Computed values

According to r2SCAN+rVV10, Fe7Ga (I4/mmm) has a density of 8.14 g/cm³, an energy above competing phases of 3 meV/atom, a cohesive energy of 4.76 eV/atom and a states at Fermi level of 0.49 per eV per atom. At the rev-vdW-DF2 level, Er2SI2 (R-3m) shows a density of 7.22 g/cm³, an energy above competing phases of -66 meV/atom and a states at Fermi level of 0.26 per eV per atom. At the r²SCAN level, YMg2In3 (P4/mmm) shows a density of 5.58 g/cm³, an energy above competing phases of 42 meV/atom and a states at Fermi level of 0.46 per eV per atom. At the r2SCAN+rVV10 level, La2ZnSnBi3 (P-4m2) shows a density of 8.64 g/cm³, an energy above competing phases of 47 meV/atom, a cohesive energy of 3.73 eV/atom and a states at Fermi level of 0.40 per eV per atom. At the r²SCAN level, ScTiSn (I4/mmm) shows a density of 5.38 g/cm³, an energy above competing phases of 17 meV/atom, a cohesive energy of 4.56 eV/atom and a states at Fermi level of 0.60 per eV per atom. According to r2SCAN0, Ba3Dy4O9 (R32) has a density of 7.44 g/cm³ and an energy above competing phases of 24 meV/atom. According to r2SCAN+U, Cu2CoB2O6 (P21/c) has a density of 4.61 g/cm³ and an energy above competing phases of 33 meV/atom. According to r²SCAN, Ag4Se5S (Pmmn) has a density of 5.98 g/cm³, an energy above competing phases of 104 meV/atom, a cohesive energy of 2.70 eV/atom and a states at Fermi level of 0.64 per eV per atom. At the r²SCAN level, YAlO3 (yttrium monoaluminate) (Pnma) shows a density of 5.35 g/cm³, an energy above competing phases of -1 meV/atom and a cohesive energy of 6.88 eV/atom. In experiments on it, the density is 5.35 g/cm³ (perovskite, from unit-cell volume). At the r2SCAN+rVV10 level, ZnSn2Sb3 (P-4m2) shows a density of 7.12 g/cm³, an energy above competing phases of 263 meV/atom, a cohesive energy of 2.63 eV/atom and a states at Fermi level of 0.49 per eV per atom. According to r²SCAN, Lu3Ir7B2 (R-3m) has a density of 17.10 g/cm³, an energy above competing phases of 42 meV/atom, a cohesive energy of 7.06 eV/atom and a states at Fermi level of 0.81 per eV per atom. According to r²SCAN, TiVGaN (P63mc) has a density of 6.16 g/cm³, an energy above competing phases of 29 meV/atom, a cohesive energy of 5.34 eV/atom and a states at Fermi level of 0.33 per eV per atom.